In4AlP3SbAs in Cm | DFT-HSE06 | In4AlP3As2–In4AlP3Sb2 mixing energy (Imm2 endmembers as reference): 3.109 meV atom⁻¹